DFT results

Formula; Symmetry; System; Method; Remark; Result
ordered Ba0.5Sr0.5ZrO3; Amm2, No. 38; -1% biaxial strain in the (001) plane; PBEsol; -; "maximum distance from O to its first-shell neighbors 2.110 Å; lattice strain Δd/d_0 of the (001) planes 0.789 %"
TaSbBr; -; sheet; r2SCAN; without LO-TO splitting; highest optical phonon frequency at Γ 225 cm-1